Simulation summary

Task: estimate the transition-state theory on optB88-vdW//r²SCAN+rVV10 result for (cyclopentadienyl)tris(dimethylamido)hafnium adsorbed on a full inhibitor layer of acetylacetone (enol) (bound by Hacac → C5H7O2* + ½ H2; 2.7 per nm²), less one molecule per cell, on bare Cu(111) (1.48 nm² cell, gas at 10 Pa) (remark: not checked against measurements; with estimated vibrations).
Answer: common logarithm of the fraction of sites occupied by the intact molecule at equilibrium at 250 °C, disregarding reactions -3.5

Q: What does transition-state theory on r²SCAN+rVV10 give for tricarbonyl(trimethylenemethane)ruthenium adsorbed on a full inhibitor layer of trimethoxy(propyl)silane (bound by Si(nPr)(OMe)3 → SiC5H13O2* + CH2O* + ½ H2; 2.0 per nm²) on bare W(110) (1.48 nm² cell, gas at 10 Pa) (remark: not checked against measurements; with estimated vibrations)?
A: The common logarithm of the fraction of sites occupied by the intact molecule at equilibrium at 250 °C, disregarding reactions is -7.9.

Task: estimate the transition-state theory on rev-vdW-DF2//r²SCAN+rVV10 result for Mo(CO)6 adsorbed on a full inhibitor layer of C6H6 (bound by C6H6 → C6H5* + ½ H2; 2.6 per nm²), less one molecule per cell, on bare Mo(110) (1.54 nm² cell, gas at 10 Pa) (remark: not checked against measurements; the adsorbed molecule has taken so much charge that it has all but reacted; with estimated vibrations).
Answer: common logarithm of the fraction of sites occupied by the intact molecule at equilibrium at 250 °C, disregarding reactions 0.0

Q: What does transition-state theory on r²SCAN+rVV10 give for tetrakis(ethylmethylamido)hafnium adsorbed on a full inhibitor layer of butanal (bound by butanal → C4H8O*; 0.9 per nm²) on a-Si3N4 with 4.3 NH2/nm² and 4.3 NH/nm² (lateral cell area 1.16 nm², under 10 Pa of gas) (remark: not checked against measurements; crowded by its periodic images; one patch of a glass that a learned potential made; the slab has a lower form; with estimated vibrations)?
A: The common logarithm of the fraction of sites occupied by the intact molecule at equilibrium at 250 °C, disregarding reactions is -4.9.

Q: What does transition-state theory on ωB97M-V//r²SCAN+rVV10 give for MoO2Cl2 adsorbed on a full inhibitor layer of (3-aminopropyl)triethoxysilane (bound by APTES + H* → SiC7H18NO2* + C2H6O; 1.4 per nm²), less one molecule per cell, on a-SiO2 (4.1 OH/nm²) (lateral cell area 1.45 nm², under 10 Pa of gas) (remark: not checked against measurements; one patch of a glass that a learned potential made; the slab has a lower form; with estimated vibrations)?
A: The common logarithm of the fraction of sites occupied by the intact molecule at equilibrium at 400 °C, disregarding reactions is -4.6.

Q: What does transition-state theory on HSE06-D3(BJ)//r²SCAN+rVV10 give for H2 adsorbed on a full inhibitor layer of trimethoxy(propyl)silane (bound by Si(nPr)(OMe)3 + H* → SiC5H13O2* + CH4O; 1.6 per nm²) on a-Ta2O5 (4.7 OH/nm²) (lateral cell area 1.27 nm², under 10 Pa of gas) (remark: r2SCAN+rVV10 missed its lab check on layers' densities and losses; one patch of a glass that a learned potential made; the slab has a lower form)?
A: The common logarithm of the fraction of sites occupied by the intact molecule at equilibrium at 250 °C, disregarding reactions is -8.2.

Task: estimate the transition-state theory on optB88-vdW//r²SCAN+rVV10 result for WOCl4 adsorbed on a-Al2O3 (7.2 OH/nm²) (lateral cell area 1.11 nm², under 10 Pa of gas) (remark: not checked against measurements; includes a surface proton's move; one patch of a glass that a learned potential made; the slab has a lower form).
Answer: common logarithm of the fraction of sites occupied by the intact molecule at equilibrium at 250 °C, disregarding reactions -0.1

Q: What does transition-state theory on r²SCAN+rVV10 give for tetrakis(dimethylamido)hafnium adsorbed on clean (100) surface of TiN (lateral cell area 1.16 nm², under 10 Pa of gas) (remark: not checked against measurements)?
A: The common logarithm of the fraction of sites occupied by the intact molecule at equilibrium at 250 °C, disregarding reactions is 0.0.